Calculations on [HfF(OH)2(H2O)4]⁺ in aqueous solution (pentagonal dipyramidal, spin singlet) with B3LYP-D4/C-PCM with no outer waters yield a highest harmonic wavenumber of 3860 cm-1.
With HSE06, we obtain for N on O's site next to interstitial F in InGaZnO4 [P2/m] (with its cations ordered, in its lowest form at each charge) (remark: the pair may not be bound; not checked against measurements) a change in formation energy at a hydrostatic volume change of -1.5% (charge -2, Fermi level at the valence band top) of 130 meV, a change in formation energy at a hydrostatic volume change of +1.5% (charge -2, Fermi level at the valence band top) of -135 meV, a change in formation energy at -2% biaxial strain in the (001) plane (charge -2, Fermi level at the valence band top) of 461 meV, a change in formation energy at +2% biaxial strain in the (001) plane (charge -2, Fermi level at the valence band top) of -488 meV, a change in formation energy at -1% strain under uniaxial stress along [100] (charge -2, Fermi level at the valence band top) of 51 meV and a change in formation energy at +1% strain under uniaxial stress along [100] (charge -2, Fermi level at the valence band top) of -51 meV.
With ωB97M-V//ωB97X-D3(BJ), we obtain for the gas-phase dissociation InMeCl2 → InCl2 + CH3 (remark: not checked against measurements) a bond dissociation energy at 0 K of 2.71 eV.
With r2SCAN+rVV10, we obtain for tetrakis(tert-butoxo)hafnium adsorbed on amorphous Si3N4, surface groups: 4.3 NH2/nm² + 4.3 NH/nm² (supercell area of 2.33 nm²) (remark: one patch of a glass that a learned potential made; the slab has a lower form) a shortest distance from the molecule's Hf to the surface's N of 2.39 Å, a shortest distance from the molecule's O to the surface's H of 1.94 Å, an elongation of the molecule's most stretched Hf-O bond on adsorption of 8 % and a net Bader charge of the adsorbed molecule of -0.11 e.
With PBEsol on HSE06 geometries, we obtain for a vacancy of Ga next to interstitial H in wurtzite GaN [P63mc] (charge -1, spin 1/2, about C1 symmetry, nucleus: Ga with 4 N at 1.93 to 1.96 Å, 1.93 Å from the atom with the most spin) a quadrupole coupling eQVzz/h of ⁶⁹Ga of 12.6 MHz and a net spin on the atom (in its Voronoi cell) of -0.003 electrons.
With RPBE//rev-vdW-DF2, we obtain for the reaction BN* → B* + N* on Ru/Si-terminated CsCl-type RuSi(110) (remark: the surface itself rearranges; only an estimate, as no saddle converged) an activation barrier from the adsorbed reactant of 1.55 eV.
With a collision-limit estimate on ωB97M(2)//PBE0-D3(BJ), we obtain for the gas-phase reaction S(NEtMe)2 → S(NEtMe) + NEtMe (remark: not checked against measurements) a log10 of an upper bound on the high-pressure rate constant in s⁻¹ (200 °C) of -1.9, a log10 of an upper bound on the high-pressure rate constant in s⁻¹ (300 °C) of 2.0 and a log10 of an upper bound on the high-pressure rate constant in s⁻¹ (400 °C) of 4.7.
Calculations on an O atom (neighbours Zn at 2.05 Å (which has 4 O), In at 2.14 Å (5 O), In at 2.17 Å (6 O), In at 2.27 Å (5 O); 2.54 Å from the defect) at an O vacancy (charge 0; the missing O was bonded to 3 In and 1 Zn; nearest metals In at 1.7 Å, In at 2.1 Å, Zn at 2.4 Å, In at 2.7 Å and Zn at 3.1 Å) in amorphous In-Ga-Zn oxide (In:Ga:Zn = 4:2:3) with r2SCAN with half a core hole (remark: such values missed their lab check; a learned potential made the glass; it may ionize in a larger cell) yield a shift of the onset of the O K-edge absorption (relative to the same atom without the defect) of -0.29 eV and a shift of the centroid of the O K-edge absorption (relative to the same atom without the defect) of -0.01 eV.
With ωB97M-V/SMD//B3LYP-D4 with 12 explicit outer waters, we obtain for the acid dissociation [As(OH)2(H2O)]⁺ ⇌ [As(OH)3] + H⁺ in water (remark: this method missed its lab check; the method's mean absolute error on like measurements is 1.6 log units; a structure keeps a stray imaginary mode) a pKa at 25 °C of -1.7 and a standard Gibbs energy of reaction at 25 °C of -9.9 kJ/mol.
With ωB97M-V//ωB97X-D3(BJ), we obtain for the gas-phase dissociative ionization e⁻ + 1,3-C4F6 → C2F3⁺ + C2F3 + 2 e⁻ (parent molecule: hexafluoro-1,3-butadiene) (remark: a ground state's spin is unsure) a thermochemical threshold energy at 0 K of 15.39 eV.
Calculations on the gas-phase dissociative electron attachment e⁻ + PH2(NHMe) → PH2 + NHMe⁻ with B2GP-PLYP-D3(BJ)//ωB97X-D3(BJ) (remark: not checked against measurements) yield a thermochemical threshold energy at 0 K of 2.63 eV.
Calculations on vacancy-mediated migration of Mg in cubic ruthenium monoaluminide [Pm-3m, #221] (substitutional on the Ru site, paired with V_Ru) with optB86b-vdW on r2SCAN geometries (remark: not checked against measurements; an upper bound; activation energies built on it missed their lab check) yield a migration barrier (in all three dimensions) of 2.23 eV and a top of the highest hop in which the guest moves (above the lowest guest-vacancy pair) of 1.57 eV.
With PBEsol ΔSCF on r2SCAN geometries, we obtain for the Al–H complex (Al_{Zr}–H_{i}) in monoclinic hafnium zirconate [Pc, #7] (polar orthorhombic phase, Hf and Zr in alternate (001) planes, charge 0, atom: Al with 6 O at 1.88 to 2.02 Å, part of the defect) (remark: such values missed their lab check, which had only other elements) a core-level Al 2p binding-energy shift (relative to Al on Hf's site at charge -1) of 0.01 eV.
Calculations on the etch step (*O)2SiF2 + HF(g) + HF(g) → (*O)SiF3 + *OH + HF(g) (HF breaking the Si-O back bond, with a second HF as the proton's relay; once the site has reacted with 1 HF) on amorphous SiO2 with 4.1 OH per nm² (at a site where one Si atom starts bonded to F at 1.57, F at 1.57, O at 1.61, O at 1.61 Å, 1.45 nm² cell) with transition-state theory on ωB97M-V//r2SCAN+rVV10 (remark: r2SCAN+rVV10 missed its lab check on barriers; one patch of a glass that a learned potential made; one site of one small amorphous model; the surface is metastable, as it has a lower form) yield a log10 of the rate constant of crossing the barrier in s⁻¹ (from the adsorbed state, 25 °C) of -9.9, a log10 of the rate constant of crossing the barrier in s⁻¹ (from the adsorbed state, 250 °C) of -0.7 and a log10 of the rate constant of crossing the barrier in s⁻¹ (from the adsorbed state, 600 °C) of 4.1.
With r2SCAN + dilute-defect thermodynamics, we obtain for interstitial Ni in orthorhombic dinickel silicide [Pnma, #62] (remark: not checked against measurements; a host atom left its site as it relaxed; may depend on the cell's size) an effective formation energy at low temperature (stoichiometric crystal) of 3.43 eV.
Calculations on an N atom (bonded to 3 Si at 1.71 to 1.74 Å; 1.7 Å from the defect's centre; 0.4 Å into the amorphous Si3N4 from the interface) at a Si dangling bond (backed by three N) (charge +1; 2.0 Å into the amorphous Si3N4 from the interface) in a stack of atomistic model 2 of a layer of SiO2 on top of Si3N4 with r2SCAN ΔSCF on HSE06 geometries (remark: atoms' shifts narrowly missed their lab check; one small model of the interface) yield a core-level N 1s binding-energy shift (relative to the mean line inside the amorphous Si3N4 without the defect) of 1.63 eV.
Calculations on gaseous Nb(SH)2⁺ (triplet, cation of: bis(sulfanyl)niobium) with B2GP-PLYP-D3(BJ)//ωB97X-D3(BJ) (remark: the singlet is spin-contaminated, so the true gap is probably about twice this) yield an electronic energy of the singlet relative to the triplet of 0.24 eV.
Calculations on an isolated pair of neutral Ni and Pd atoms (lowest electronic state found, spin-unrestricted) with scalar-relativistic CCSD(T) (remark: unlike r2SCAN's) yield a net number of unpaired spins (1.5 Å apart) of 0.00.
Calculations on gaseous Ir(OMe)3⁻ (doublet, anion of: trimethoxoiridium) with ωB97X-D3(BJ) yield a shortest Ir-O distance (center to ligand) of 1.959 Å, a longest Ir-O distance (center to ligand) of 1.969 Å, a smallest O-Ir-O angle of 96 degrees and a largest O-Ir-O angle of 168 degrees.
Calculations on the O interstitial in cubic platinum dialuminide [Fm-3m, #225] with r2SCAN + defect scattering theory (remark: not checked against measurements) yield a residual resistivity in the dilute limit of 9.54 μΩ cm per at.%.
With LDA, we obtain for (Ga, Ta) co-doped rutile TiO2 with 1 Ga and 1 Ta on Ti sites in 16 formula units (lowest arrangement found, stress-free, space group Fmmm, the ideal rutile cell's axes a ≤ b, single domain at 0 K and fixed strain) (remark: the same calculation in r2SCAN+rVV10 missed its lab check; undoped rutile TiO2 comes out much too soft) a permittivity between fields of ±1 MV/cm (along b) of 158, a polarization induced by 1 MV/cm (along b) of 13.94 μC/cm² and an energy density stored at 1 MV/cm (along b) of 6.37 J/cm³.
Calculations on a surface Ta atom (bonded to H and 10 Ta; level with the adsorbate-free surface's top heavy atom; one of 2 alike) beside reacted H2O (split into OH (on Ta) and H (on Ta)) on bare (110)-oriented tantalum surface (surface concentration Γ = 0.81 nm⁻²) with RPBE ΔSCF on r2SCAN+rVV10 geometries (remark: other products may be lower) yield a core-level Ta 4f7/2 binding energy (from the Fermi level, calibrated to one measured line) of 22.00 eV and a core-level Ta 4f7/2 binding-energy shift (relative to the substrate's own line) of 0.43 eV.
With r2SCAN-D4//ωB97X-D3(BJ), we obtain for an intermediate formed when SnCl2 undergoes gas-phase ligand exchange with BH3 to yield SnHCl and BH2Cl (singlet, both breaking and forming bonds present) (remark: not checked against measurements) an enthalpy at 298 K relative to the separated reactants of -89.4 kJ/mol.
With r2SCAN ΔSCF on r2SCAN+rVV10 geometries, we obtain for a C atom (in C2H5S; bonded to 2 H, C and S) of the adsorbed product of the step EtSH → SEt* + H* (EtSH dissociates at a bond to H) on bare (0001)-oriented cobalt surface (surface concentration Γ = 1.19 nm⁻²) (remark: its lab check passed, but had no case like this; the product may have lower forms) a core-level C 1s binding energy (from the Fermi level, calibrated to one measured line) of 284.92 eV.
Calculations on the reaction Hf(PMe3)* + 4 F* → HfF4(PMe3)(g) at the added Hf atom (originally bonded to 6 F) on HfF4(100) with a single HfF4 unit added (cell area 1.52 nm²) with ωB97M-V//r2SCAN+rVV10 (remark: not checked against measurements) yield a desorption energy of the etch product of 2.72 eV.
Calculations on the band of the Ge-H stretch of GeH bonded to Ge and two Si (one mode per cell) at the reacting site after the step H2O(g) → OH* + H* (at the two atoms of one dimer (bare Ge and bare Ge)) on otherwise H-terminated Si(001)-2×1 (simulation cell of 2.4 nm²) with GGA-PBEsol (remark: not checked against measurements; the product may have lower forms) yield an infrared intensity (per cell, field normal to the surface) of 21 km/mol.
Calculations on orthorhombic titanium diarsenide [Pnnm, #58] (at the r2SCAN equilibrium geometry, lattice constants ordered c < a < b) with r2SCAN with spin–orbit coupling + Boltzmann transport with a constant mean free path (remark: the same calculation in r2SCAN missed its lab check; so anisotropic that a polycrystal's value can lie far from the mean) yield an ordinary weak-field Hall coefficient at 295 K (negative if electron-like) (field along a) of -5.75 ×10⁻¹⁰ m³/C, an ordinary weak-field Hall coefficient at 295 K (negative if electron-like) (field along b) of -2.56 ×10⁻¹⁰ m³/C, an ordinary weak-field Hall coefficient at 295 K (negative if electron-like) (field along c) of -43.5 ×10⁻¹⁰ m³/C and an ordinary weak-field Hall coefficient at 295 K (negative if electron-like) (averaged over directions) of -17.3 ×10⁻¹⁰ m³/C.
Calculations on the aqueous cleavage of the As-O bond of As(OH)2-OAs(OH)2 (a cluster model of the native oxide of a III-V compound of As) by OH⁻ (3 further explicit waters, etchant at 1 mol/L, a second alternative to the lowest path found, dissociative path) with ωB97M-V/SMD//B3LYP-D4 (remark: this method missed its lab check; rough, as a constrained structure stands in for a saddle) yield a Gibbs energy barrier at 25 °C (largest rise from the reactants or any minimum reached first) of 66.2 kJ/mol.
With PBE0-D3(BJ)//ωB97X-D3(BJ), we obtain for the gas-phase DEA channel As(CF3)3 + e⁻ → As(CF3)2⁻ + CF3 (remark: not checked against measurements) a thermochemical threshold energy at 0 K of 0.02 eV.
Calculations on atomic Si adlayer on Ir(211) (A = 1.09 nm²) with optB88-vdW//rev-vdW-DF2 yield a mean formation energy per adsorbate (0.9 per nm², against SiH4(g) and H2(g)) of -2.25 eV, a mean formation energy per adsorbate (3.7 per nm², against SiH4(g) and H2(g)) of -2.06 eV, a mean formation energy per adsorbate (5.5 per nm², against SiH4(g) and H2(g)) of -1.80 eV, a mean formation energy per adsorbate (7.3 per nm², against SiH4(g) and H2(g)) of -1.64 eV, a mean formation energy per adsorbate (9.1 per nm², against SiH4(g) and H2(g)) of -1.47 eV and a mean formation energy per adsorbate (11.0 per nm², against SiH4(g) and H2(g)) of -1.32 eV.
Calculations on reacted AlH3(NMe3) (split into C3H11AlN (on Cu) and H (on Cu)) on bare (111)-oriented copper surface (surface concentration Γ = 1.14 nm⁻²) with r2SCAN on r2SCAN+rVV10 geometries (remark: other products may be lower) yield a work function with the adsorbate of 3.01 eV.
Calculations on an O atom (neighbours Ga at 1.79 Å (which has 3 O), Ga at 1.84 Å (4 O), Ga at 2.01 Å (5 O); 2.57 Å from the defect) at an O vacancy (charge +1; the missing O was bonded to 2 Ga and 1 Zn; nearest metals Ga at 1.9 Å, Zn at 1.9 Å, Ga at 1.9 Å, Ga at 3.1 Å and Ga at 3.3 Å) in amorphous In-Ga-Zn oxide (In:Ga:Zn = 1:2:1) with HSE06 on r2SCAN geometries (remark: not checked against measurements; a learned potential made the glass; the structure isn't a minimum in HSE06; this form is never the stable one in HSE06) yield an isotropic ¹⁷O hyperfine coupling of -32.4 MHz, a principal ¹⁷O hyperfine value (smallest in size) of -19.7 MHz, a principal ¹⁷O hyperfine value (middle in size) of -20.4 MHz and a principal ¹⁷O hyperfine value (largest in size) of -57.0 MHz.